{"formula": "strontium aluminum tin silicide SrAl₂SnSi", "sg": "P3m1", "xc": "DFT (r2SCAN)", "spectral reflectance R(λ) at 450 nm [%]": 53, "spectral reflectance R(λ) at 550 nm [%]": 46, "spectral reflectance R(λ) at 633 nm [%]": 45, "spectral reflectance R(λ) at 650 nm [%]": 45}
{"formula": "cesium scandium telluride CsScTe₂", "sg": "R-3m", "xc": "r2SCAN+rVV10", "bulk modulus B [GPa]": 34}
{"formula": "ytterbium nickel indium germanide Yb₇Ni₄InGe₁₂", "sg": "P4/m", "xc": "DFT (r2SCAN)", "Ge 4p partial density of states at the Fermi level per eV per Ge atom": 0.35}
{"formula": "V2O3F3", "sg": "P1", "xc": "hybrid DFT (HSE06)", "highest V on-site moment magnitude within atom-centered spheres [μB]": 0.69, "highest O on-site moment magnitude within atom-centered spheres [μB]": 0.12}
{"formula": "K₅AgO₂S", "sg": "P4/mmm", "xc": "r2SCAN+rVV10", "minimum silver–oxygen bond distance d_min [angstrom]": 2.00, "minimum potassium–oxygen bond distance d_min [angstrom]": 2.55, "minimum potassium–sulfur bond distance d_min [angstrom]": 3.38}
{"formula": "K₄Mo₅O₁₅(SeO₃)₂·2H₂O", "sg": "C2", "xc": "r2SCAN shifted to the HSE06 gap", "static refractive index n(0)": 1.91, "ε_inf": 3.65, "refractive index at 589 nm": 1.96, "Δn(λ → ∞)": 0.070, "birefringence at 589 nm": 0.073, "Abbe no.": 24}
{"formula": "RbV₂AsO₈", "sg": "P-3", "xc": "hybrid DFT (HSE06)", "calculated energy band gap [eV]": 4.21}
{"formula": "ErNiSi3", "sg": "Cmmm", "xc": "DFT (r2SCAN)", "remark": "metallic, and in good metals electrons carry most of the heat", "B/G": 1.40, "longitudinal sound velocity [km s⁻¹]": 6.32, "transverse acoustic velocity [km s⁻¹]": 3.82, "average speed of sound [km s⁻¹]": 4.22, "Debye temperature (ΘD) [K]": 499, "κph,min [W/(m K)]": 1.2}
{"formula": "platinum indium gallium oxide PtIn₆Ga₂O₈", "sg": "Fm-3m", "xc": "DFT (r2SCAN)", "heat of formation [eV atom⁻¹]": -1.67}
{"formula": "Al₂TeS₂", "sg": "I4₁md", "xc": "r2SCAN+rVV10 shifted to the HSE06 gap", "direct-transition absorption onset at α = 1 × 10⁴ cm⁻¹ [eV]": 3.66, "calculated E_onset − Eg [eV]": 0.14, "direct-transition absorption onset at α = 10 × 10⁴ cm⁻¹ [eV]": 3.79, "direct-transition absorption coefficient α(589 nm) [per μm]": 0.00, "ideal solar cell efficiency η (thickness L = 0.5 μm, direct absorption) [%]": 0.7}
{"formula": "sodium chromium hafnium fluoride NaCrHf₂F₁₁", "sg": "P-1", "xc": "hybrid DFT (HSE06)", "highest Cr on-site moment magnitude within atom-centered spheres [μB]": 3.15}
{"formula": "La-Mg-Cu compound LaMg₁₁Cu", "sg": "C2/m", "xc": "DFT (r2SCAN)", "per-atom electron population of the occupied La(5d) states": 3.2, "normalized first moment of the occupied La 5d projected density of states about EF [eV]": -1.22, "per-atom electron population of the occupied La(4f) states": 0.1, "normalized first moment of the occupied La 4f projected density of states about EF [eV]": -0.91, "per-atom electron population of the occupied Cu(3d) states": 9.9, "normalized first moment of the occupied Cu 3d projected density of states about EF [eV]": -2.93}
{"formula": "hafnium indium phosphide Hf₅In₃P", "sg": "P6₃/mcm", "xc": "DFT (r2SCAN)", "average QTAIM atomic volume of Hf [Å³]": 16.9, "average QTAIM atomic volume of In [Å³]": 27.1, "average QTAIM atomic volume of P [Å³]": 20.2}
{"formula": "Au-Ga compound Au₃Ga", "sg": "I4/mcm", "xc": "hybrid DFT (HSE06)", "calculated energy band gap [eV]": 0.00}
{"formula": "PaPdGeH", "sg": "P3m1", "xc": "DFT (r2SCAN)", "atomic volume [Å3/atom]": 15.6}
{"formula": "zirconium iron germanide Zr₂FeGe₂", "sg": "C2/m", "xc": "DFT (r2SCAN)", "average Bader charge of Zr [e]": 1.39, "average Bader charge of Fe [e]": -0.25, "average Bader charge of Ge [e]": -1.26}
{"formula": "cesium hexabromotungstate(V)", "sg": "R3m", "xc": "hybrid DFT (HSE06)", "calculated energy band gap [eV]": 1.03}
{"formula": "sodium beryllium hydride Na₄BeH₆", "sg": "Cc", "xc": "r2SCAN + spin-orbit coupling", "VB spin splitting [meV]": 0.00, "CB spin splitting [meV]": 1}
{"formula": "lanthanum palladium copper arsenide La₂Pd₄CuAs₃", "sg": "P-4m2", "xc": "DFT (r2SCAN)", "per-atom electron population of the occupied La(5d) states": 2.1, "normalized first moment of the occupied La 5d projected density of states about EF [eV]": -2.69, "per-atom electron population of the occupied La(4f) states": 0.2, "normalized first moment of the occupied La 4f projected density of states about EF [eV]": -2.06, "per-atom electron population of the occupied Pd(4d) states": 9.3, "normalized first moment of the occupied Pd 4d projected density of states about EF [eV]": -3.47}
{"formula": "Mg-Ag-Al compound Mg₂Ag₂Al", "sg": "Immm", "xc": "DFT (r2SCAN)", "minimum silver–aluminum bond distance d_min [angstrom]": 2.60, "minimum magnesium–silver bond distance d_min [angstrom]": 2.84}
{"formula": "potassium yttrium bismuth telluride K₃YBi₂Te₆", "sg": "C2/m", "xc": "r2SCAN+rVV10", "me* (DOS) [mₑ]": 0.85, "Nc at 300 K [cm⁻³]": 2e+19, "energy separation between the two lowest conduction bands [eV]": 0.37, "hole effective mass [mₑ]": 1.0, "mdh* [mₑ]": 5.6, "Nv at 300 K [cm⁻³]": 3.3e+20}
{"formula": "tin phosphide Sn₂P", "sg": "Cmcm", "xc": "DFT (r2SCAN)", "Sn 5s partial density of states at the Fermi level per eV per Sn atom": 0.074, "Sn 5p partial density of states at the Fermi level per eV per Sn atom": 0.27, "P 3p partial density of states at the Fermi level per eV per P atom": 0.15}
{"formula": "sodium yttrium scandium sulfide Na₄Y₃ScS₈", "sg": "R-3m", "xc": "DFT (r2SCAN)", "Eg (r2SCAN, no SOC) [eV]": 2.44}
{"formula": "manganese gold nitride Mn₇AuN₂", "sg": "P4/mmm", "xc": "DFT (r2SCAN)", "mean imaginary part of the interband dielectric function from 800 to 2500 nm": 18}
{"formula": "Ag-Zn-Al compound Ag₂ZnAl", "sg": "P4/mmm", "xc": "DFT (r2SCAN)", "mean imaginary part of the interband dielectric function from 800 to 2500 nm": 14}
{"formula": "Cu5MgO8", "sg": "F-43m", "xc": "DFT (r2SCAN)", "net magnetization [μB/atom]": 0.00}
{"formula": "Mg-Ni-Bi compound Mg₄NiBi", "sg": "C2/c", "xc": "DFT (r2SCAN)", "resistivity–mean free path product along the worst axis [×10⁻¹⁶ Ω m²]": 40.8}
{"formula": "WMo₂Te₂Se₂S₂", "sg": "P3m1", "xc": "r2SCAN+rVV10", "tungsten electric field gradient (Vzz) [×10²¹ V/m²]": -20.2, "η of the EFG at W": 0.00}
{"formula": "lanthanum manganese silicide La₃Mn₄Si₄", "sg": "I-43m", "xc": "DFT (r2SCAN)", "net magnetization [μB/atom]": 0.00}
{"formula": "Ba6RhS", "sg": "R-3", "xc": "DFT (r2SCAN)", "net magnetization [μB/atom]": 0.10}
{"formula": "Hf-W-Cr compound HfWCr₄", "sg": "F-43m", "xc": "DFT (r2SCAN)", "Cr–Cr nearest-neighbor distance [angstrom]": 2.43, "minimum hafnium–chromium bond distance d_min [angstrom]": 2.86, "minimum tungsten–chromium bond distance d_min [angstrom]": 2.86}
{"formula": "scandium niobium tin carbide ScNb₃Sn₂C₂", "sg": "P3m1", "case": "tin-119 Mössbauer spectra", "xc": "DFT (r2SCAN)", "site-averaged isomer shift δIS (CaSnO₃ or SnO₂ reference) [mm/s]": 2.02}